r²SCAN gives Ir4Bi4TeS3 (R3) an electron effective mass m* of 0.44 m_0.
vdW-DF predicts that gittinsite (CaZrSi2O7) has an electron effective mass m* of 2.45 m_0.
LDA predicts that trigonal GeSi5 (P-3m1) (uniaxially strained by +1% along [0001]) (remark: doubtful: the gap is so narrow that the bands may be inverted) has an electron effective mass m* of 0.27 m_0.
r²SCAN predicts that rhombohedral Na2AgTlF6 (R3) (-3% (11-20) biaxial strain, out-of-plane dimension fixed) has an electron effective mass m* of 0.61 m_0.
LDA predicts that monoclinic CuNCO (P21/m) ((001) biaxial strain, ε = +1.5%) (remark: doubtful) has an electron effective mass m* of 4.45 m_0.
r²SCAN gives Li10SiP2S12 (P42mc) an electron effective mass m* of 0.56 m_0.
HSE06 predicts that rhombohedral BeHg3Te3S (R3m) has an electron effective mass m* of 0.09 m_0.
r2SCAN+D3(BJ) predicts that Ga5Al3Se5S3 (P3m1) (at 1.5 GPa) (remark: doubtful) has an electron effective mass m* of 0.58 m_0.
r²SCAN gives hexagonal Be3N2 (P63/mmc) ((0001) biaxial strain, ε = +3%) an electron effective mass m* of 0.35 m_0.
r²SCAN predicts that monoclinic BaYLiSe3 (P21/m) has an electron effective mass m* of 0.45 m_0.
GLLB-SC predicts that tetragonal AgAuZnSiS4 (I-4) has an electron effective mass m* of 0.20 m_0.
PBEsol gives orthorhombic ordered Mg0.2Cd0.4Hg0.4Te (Imm2) (remark: doubtful: the gap is so narrow that the bands may be inverted) an electron effective mass m* of 0.03 m_0.
LDA predicts that orthorhombic SrSnO3 (Pnma) (strained +5.4% in shear between [001] and [010]) has an electron effective mass m* of 0.38 m_0.
LDA gives 15R-SiC (uniaxially strained by -0.8% along [1-100]) an electron effective mass m* of 0.35 m_0. Experiment gives unstrained SiC (15R, R3m) an electron mass of 1 m_e.
HLE17 gives YAB (YAl3B4O12) (R32) (at 4 GPa) (remark: doubtful) an electron effective mass m* of 4.23 m_0.
AK13 gives triclinic NO2 (P-1) (under an applied pressure of 3 GPa) (remark: doubtful) an electron effective mass m* of 4.11 m_0.
PBEsol predicts that orthorhombic CsPo (Pbam) ((001) biaxial strain, ε = +1%) has an electron effective mass m* of 0.59 m_0.
LDA gives monoclinic C2H6Cd (P21/c) an electron effective mass m* of 0.90 m_0.
PBEsol predicts that vacancy-ordered double perovskite Cs2PtCl6 (uniaxially strained by +1.6% along [110]) (remark: doubtful) has an electron effective mass m* of 0.83 m_0.
PBEsol predicts that monoclinic AgAlTiS4 (C2) has an electron effective mass m* of 0.77 m_0.
SG4 predicts that triclinic BaLi2SiS3Se (P1) has an electron effective mass m* of 0.42 m_0.
PBEsol predicts that AuRhGeS4 (Imma) has an electron effective mass m* of 0.33 m_0.
TASK predicts that tetragonal Na2LiPSe4 (I-4) has an electron effective mass m* of 0.76 m_0.
SCAN gives monoclinic C4O2Te4 (P21/c) an electron effective mass m* of 1.89 m_0.
HSE06 predicts that orthorhombic BeCd3SeTe3 (Amm2) has an electron effective mass m* of 0.13 m_0.
r²SCAN predicts that Sr2Ca2Sb2S (I4/mmm) has an electron effective mass m* of 0.28 m_0.
revTPSS gives monoclinic ordered AlTa0.5Nb0.5O4 (Cm) ((100) biaxial strain, ε = -2%) an electron effective mass m* of 1.56 m_0.
r²SCAN predicts that monoclinic Cd2HgS2Te (Cm) has an electron effective mass m* of 0.07 m_0.
r²SCAN predicts that KSrP (P4/nmm) has an electron effective mass m* of 0.30 m_0.
r²SCAN predicts that Na2ZrF6 (P-31m) has an electron effective mass m* of 6.26 m_0.
PBEsol predicts that monoclinic CdGa4O7 (C2/c) has an electron effective mass m* of 0.25 m_0.
SCAN predicts that orthorhombic ordered Ga0.5Al0.5P0.5Sb0.5 (Pmc21) has an electron effective mass m* of 0.15 m_0.